{"compound": "Cl₃CrF₃La", "space_group": "Fmm2", "method": "RS-DDH", "largest spin moment on one atom [μB]": 2.588}
{"compound": "Ag₂Se₄Tl₂U", "space_group": "C2/m", "system": "(010)-oriented surface, 4.2 Å film", "method": "BEEF-vdW", "largest spin moment on one atom [μB]": 2.057}
{"compound": "UOTe", "space_group": "P4/nmm", "method": "PBEsol+U", "largest spin moment on one atom [μB]": 1.730, "experiment": "ordered moment = 2 μB (PbFCl type, for U)"}
{"compound": "Co₃CuO₈Pd₄", "space_group": "R3̄m", "method": "HSE06", "largest spin moment on one atom [μB]": 0.967}
{"compound": "CdNa₂O₄Pb", "space_group": "P2/m", "system": "point defect Bi_Pb, 1 in 4", "method": "r²SCAN", "largest spin moment on one atom [μB]": 0.182}
{"compound": "CsCdVCl6", "space_group": "P312", "method": "WC", "largest spin moment on one atom [μB]": 1.809}
{"compound": "GdYNb2O8", "space_group": "I-4m2", "method": "HSE06", "largest spin moment on one atom [μB]": 6.844}
{"compound": "La2FePdO6", "space_group": "R-3", "system": "(11-20) surface, 8.5 Å film", "method": "PBEsol", "remark": "not the ground state", "largest spin moment on one atom [μB]": 2.932}
{"compound": "CsF₆FeGa", "space_group": "P312", "method": "r²SCAN", "largest spin moment on one atom [μB]": 3.606}
{"compound": "tetragonal ADA (AsH₆NO₄)", "system": "point defect Sn_As, 1 in 4", "method": "r²SCAN", "remark": "doubtful: the cell's symmetry or starting geometry may have kept it from a lower structure", "largest spin moment on one atom [μB]": 0.200}
{"compound": "MoO₅V", "space_group": "P4/n", "system": "point defect W_Mo, 1 in 4", "method": "HSE06", "largest spin moment on one atom [μB]": 0.749}
{"compound": "NbO₁₀Ta₂V", "space_group": "Amm2", "system": "neutral vanadium self-interstitial, 28-atom cell", "method": "HSE06", "remark": "doubtful", "largest spin moment on one atom [μB]": 1.565}